Calculated properties

| Crystal | Space group | Functional | Average volume per atom [Å³/atom] |
|---|---|---|---|
| tetragonal zinc hafnium nitride (ZnHfN2) | No. 122 | LDA | 12.9 |